Calculated properties

According to AK13, InBNAs [Amm2] has a direction-averaged optical dielectric constant of 6.277 and a long-wavelength index of refraction (isotropic average) of 2.505.